{"compound": "InGaZnO4 quenched into the amorphous state at 3 K ps⁻¹", "system": "O atom (neighbours Ga at 1.88 Å (which has 4 O), Ga at 2.00 Å (3 O), Zn at 2.08 Å (4 O), Zn at 2.30 Å (4 O); 2.47 Å from the defect) at an O vacancy (charge 0; the missing O was bonded to 2 Ga and 2 Zn; nearest metals Ga at 1.5 Å, Zn at 1.8 Å, Zn at 1.9 Å, Ga at 2.4 Å and Zn at 3.5 Å), 1 eV broadening, energy scale calibrated to ZnO's measured peak", "method": "LAK with a full core hole on r2SCAN geometries", "remark": "not checked against measurements; a learned potential made the glass", "O K-edge XAS cross section at the maximum of the sole peak [Mb]": 1.27}